When ilmenite-type magnesium metastannate (R$\bar{3}$) is calculated with MACE-MPA-0+D3(BJ) (machine-learned potential), the formation enthalpy is -2.35 eV per atom.
We ran SCAN on Sn4S5Te3 (R3m) (remark: doubtful: it includes the strain energy of another functional's geometry) and found that its formation enthalpy is -0.26 eV per atom.
We ran WC on Ru$_3$ScZr$_2$P$_3$ (Amm2) (remark: doubtful: it includes the strain energy of another functional's geometry) and found that its formation enthalpy is -1.20 eV per atom.
We ran MACE-MPA-0 (machine-learned potential) on InB$_2$N$_3$ (P6$_3$/mcm) (remark: doubtful: it includes the strain energy of another functional's geometry) and found that its formation enthalpy is -0.46 eV per atom.
When TiWO$_4$ (Cm) is calculated with GGA-PBEsol (remark: doubtful: the cell isn't fully relaxed), the formation enthalpy is -2.45 eV per atom.
We ran r2SCAN+D3(BJ) on a sheet of skippenite (Bi2Se2Te) (R-3m) (1 layer) (remark: doubtful: it includes the strain energy of another functional's geometry) and found that its formation enthalpy is -0.29 eV per atom.
When Ni$_3$Ru$_3$ZrSc (P$\bar{4}$m2) is calculated with GGA-PBEsol, the formation enthalpy is -0.24 eV per atom.
When Al$_2$Sc$_2$YN$_5$ (C2/m) is calculated with GGA-PBEsol, the formation enthalpy is -1.58 eV per atom.